TiCo2Al5 (I4/mmm, no. 139) / vdW-DF-C09 / D(E) averaged from about 0.2 eV below to about 0.2 eV above EF: 0.537 states/eV per atom
FePt2Ni (Pmmm, no. 47) / PET-OMat-S (machine-learned potential) / average volume per atom: 13.2 A^3/atom
beta-MoGe2 (I4/mmm, no. 139) / SG4 / D(E) averaged from about 0.2 eV below to about 0.2 eV above EF: 0.230 states/eV per atom / Fermi-surface average of vF: 4.034 10⁵ m/s
Si5H10N2Te2 (C2/c, no. 15), at 6 gigapascals / rVV10 / CBM effective mass: 0.88 m_e
SbAs (Pmma, no. 51), ordered, space group Pmma, 33% unlike pairs / rev-vdW-DF2 (remark: doubtful) / D(E) averaged from about 0.4 eV below to about 0.4 eV above EF: 0.218 states/eV per atom
CrCu4 (I4/m, no. 87) / r²SCAN / ΔHf: 0.12 eV atom⁻¹
MgZn5Se2Te4 (P3m1, no. 156), under uniaxial strain of +0.75% in the [1-100] direction / PET-OMat-S (machine-learned potential) / average volume per atom: 28.4 A^3/atom
LaGa6Al (P4/mmm, no. 123) / PBEsol / ΔHf: -0.32 eV atom⁻¹
Na2ScBiSe2S2 (P2/m, no. 10), +1% equibiaxial strain in (001) / v2-sregTM / hole effective mass (harmonic mean over directions): 0.437 m_e / median optical excitation energy: 4.342 eV
wurtzite InN (P63mc), +2.25% shear strain between [1-100] and [11-20] / PBEsol / energy relative to the unstrained structure: 1.292 meV per atom / shear component of the stress tensor: 1.196 GPa
CaIn2O4 (Fd-3m, no. 227) / MACE-MPA-0 (machine-learned potential) / lowest zone-center optical phonon frequency (negative if imaginary): 85.65 cm^-1
Mg2MoO5 (Cmcm, no. 63) / r²SCAN / average volume per atom: 11.8 A^3/atom
Ta5CN4 (R-3m, no. 166), at 1.5 gigapascals / MACE-MPA-0 (machine-learned potential) / average volume per atom: 11.0 A^3/atom
Sn2GeSe6 (R-3, no. 148) / vdW-DF-C09 / average volume per atom: 24.4 A^3/atom
Ru3CoNiAl5 (P4mm, no. 99) / r²SCAN / ΔHf: -0.69 eV atom⁻¹
Sc4PSeS2 (P2/m, no. 10), +1% equibiaxial strain in (100) / PBEsol / D(E) averaged from about 0.2 eV below to about 0.2 eV above EF: 0.429 states/eV per atom / energy relative to the unstrained structure: 1.637 meV per atom / mean in-plane normal stress in the tension-positive convention: 1.554 GPa